DFT results

1. LiAu3Sn4 [P63mc], r2SCAN structure: r2SCAN with spin–orbit coupling mean Fermi velocity v_F 8.15 ×10⁵ m/s
2. reaction W(Cp)* → W(cyclo[CCHCHCHCH])* + H* on W(110): harmonic transition-state theory on rev-vdW-DF2 (remark: this method missed its lab check on barriers) log10 of the forward rate constant in s⁻¹ at 200 °C 7.4, log10 of the forward rate constant in s⁻¹ at 300 °C 8.3, log10 of the forward rate constant in s⁻¹ at 400 °C 8.9, common logarithm of the rate constant of the back reaction in s⁻¹ per site, at 300 °C and unit coverages 4.0
3. the gas-phase ion-pair formation e⁻ + (CH2SiH3)2 → SiH3CH2CH2SiH2⁺ + H⁻ + e⁻, parent molecule: 1,4-disilabutane: ωB97M-V//ωB97X-D3(BJ) (remark: not checked against measurements) thermodynamic energy threshold E_thr at 0 K 9.32 eV
4. hydroxylated cubic bixbyite Y2O3(111) (initial bridging OH density 3.1 nm⁻²) at an adsorbed HF coverage of 4.1 nm⁻², 1.94 nm² slab cell: r2SCAN+rVV10 number of broken back bonds per cell 0.0
5. Re [P63/mmc], (0001) extrinsic stacking fault: PBEsol on r2SCAN geometries (remark: not checked against measurements) fault energy per unit area 376 mJ/m²
6. a 5-atom Ag cluster on TiN(111), with a full layer of O in the places of the next N, lowest form found, unreacted with the surface: r2SCAN+rVV10 (remark: this method missed its lab check; an idealized termination) energy released per atom when isolated adatoms aggregate into the cluster (positive if exothermic) 0.64 eV, binding energy of one atom to the rest of the adsorbed cluster, relative to an isolated adatom (positive if bound) 0.63 eV, formation energy per atom relative to the bulk metal 1.25 eV, E_b = (E_slab + n E_atom − E_cluster/slab)/n 1.92 eV, E_3 + E_2 − E_N (adsorbed clusters, N the total number of atoms) 1.17 eV
7. wurtzite AlN with substitutional Be on 12.5% of cations, charge-compensated by N vacancies on 4.17% of the N sublattice, fully relaxed, single Al42Be6N46 SQS: DFT-r2SCAN (remark: not checked against measurements) lattice parameter a 3.094 Å, c lattice parameter 4.944 Å
8. 4H-SiC, carbon-site nitrogen complexed with nitrogen at an interstitial site, 4H polytype, charge +1, spin 1/2, on the quasi-cubic site of C, about Cs symmetry, nucleus: C with 4 Si at 1.85 to 1.89 Å, 2.77 Å from the atom with the most spin, mean of 2 alike: r2SCAN on HSE06 geometries spin density integrated over the atom's Voronoi cell 0.025 electrons
9. Zn and Mo co-doped wurtzite GaN (6.25% and 2.08% of cation sites, respectively), fully relaxed, single Ga44Zn3MoN48 SQS: DFT (LDA) (remark: not checked against measurements) lattice parameter a 3.163 Å, c lattice parameter 5.147 Å
10. Ru (0001), bare, reaction HfCl4 → HfCl3* + Cl* at a full inhibitor layer of ethanol (bound by EtOH → C2H5O* + ½ H2; 5.7 per nm²), in-plane cell area 1.57 nm²: r2SCAN+rVV10 (remark: not checked against measurements; the inhibitors move aside, over an unknown barrier) adsorbed-product state energy with respect to the isolated reactants -2.43 eV
11. the reaction SiCl2OC(CH3)(CHC(CH3)(O))* → SiClOC(CH3)(CHC(CH3)(O))* + Cl* on Co/Si-terminated CoSi(100): harmonic transition-state theory on rev-vdW-DF2 (remark: this method missed its lab check on barriers) log10 of the forward rate constant in s⁻¹ at 200 °C 9.3, log10 of the forward rate constant in s⁻¹ at 300 °C 9.9, log10 of the forward rate constant in s⁻¹ at 400 °C 10.3, common logarithm of the rate constant of the back reaction in s⁻¹ per site, at 300 °C and unit coverages 11.7
12. amorphous SiO2 film surface with an areal OH density of 4.1/nm², reaction Mo(cht)(CO)3 → Mo(cht)(CO)2* + CO (Mo(cht)(CO)3 = tricarbonyl(cycloheptatriene)molybdenum) at a full inhibitor layer of butylphosphonic acid (bound by BuPO3H2 + OH* → PC4H10O3* + H2O; 3.4 per nm²), in-plane cell area 1.45 nm²: rev-vdW-DF2//r2SCAN+rVV10 (remark: not checked against measurements; from a constrained structure, not a true saddle; one patch of a glass that a learned potential made; the slab has a lower form) ΔE_TS (vs. separated reactants) 3.51 eV, activation barrier from the adsorbed state 4.20 eV, ΔE‡ shift of the TS level by the inhibitor (inhibited − uninhibited, best site on each) 2.69 eV